DFT results

Zr_Mo in MoSi₂(112) (tetragonal, Si-terminated, site depth 3.1 Å)
functional: RPBE on rescaled rev-vdW-DF2 geometries
remark: the same calculation in rev-vdW-DF2 missed its lab check on pure metals
substitution energy (Zr taken from solid Zr, Mo returned to solid Mo): 0.74 eV
segregation energy (from the like site 5.0 Å deep, negative if this site is favored): -0.44 eV

Br substituting for one Ir atom 2.2 Å beneath the stepped Ir(211) surface
functional: RPBE on rescaled rev-vdW-DF2 geometries
remark: the same calculation in rev-vdW-DF2 missed its lab check on pure metals
substitution energy (Br taken from gaseous HBr minus ½ H2, Ir returned to solid Ir): 4.79 eV
segregation energy (from the like site 4.6 Å deep, negative if this site is favored): -0.60 eV

one Ti atom in Rh(111) (substitutional site, top surface layer)
functional: RPBE on rescaled rev-vdW-DF2 geometries
remark: the same calculation in rev-vdW-DF2 missed its lab check on pure metals
substitution energy (Ti taken from solid Ti, Rh returned to solid Rh): -2.10 eV
segregation energy (from the like site 4.3 Å deep, negative if this site is favored): 0.22 eV

Pt in place of one Si atom 1.6 Å below the Ni/Si-terminated NiSi(010) surface, axes b < a < c
functional: rev-vdW-DF2
remark: this method missed its lab check on pure metals; a host atom moved far off its site
substitution energy (Pt taken from solid Pt, Si returned to solid Si): 0.59 eV
segregation energy (from the like site 5.0 Å deep, negative if this site is favored): -0.93 eV

substitutional Sc at a top-layer Al site of the Al/Ni-terminated NiAl(110) surface
functional: r2SCAN+rVV10 on rescaled rev-vdW-DF2 geometries
remark: the same calculation in rev-vdW-DF2 missed its lab check on pure metals
substitution energy (Sc taken from solid Sc, Al returned to solid Al): -0.25 eV
segregation energy (from the like site 4.2 Å deep, negative if this site is favored): -0.97 eV

single Ge impurity on a lattice site in the uppermost plane of the stepped (321) surface of Mo
functional: r2SCAN+rVV10 on rescaled rev-vdW-DF2 geometries
remark: the same calculation in rev-vdW-DF2 missed its lab check on pure metals
substitution energy (Ge taken from solid Ge, Mo returned to solid Mo): -2.12 eV
segregation energy (from the like site 4.0 Å deep, negative if this site is favored): -2.19 eV

O_Ti defect at a depth of 2.8 Å in Si/Ti-terminated C54-TiSi₂(131), axes a < b < c, O relaxes off the site
functional: r2SCAN+rVV10 on rescaled rev-vdW-DF2 geometries
remark: the same calculation in rev-vdW-DF2 missed its lab check on pure metals
substitution energy (O taken from gaseous H2O minus H2, Ti returned to solid Ti): 3.41 eV
segregation energy (from the like site 4.6 Å deep, negative if this site is favored): -0.12 eV

one B atom in Ru(101̄1) (substitutional site, top surface layer)
functional: rev-vdW-DF2
remark: this method missed its lab check on pure metals
substitution energy (B taken from gaseous BH3 minus 3/2 H2, Ru returned to solid Ru): -0.84 eV
segregation energy (from the like site 4.4 Å deep, negative if this site is favored): -1.72 eV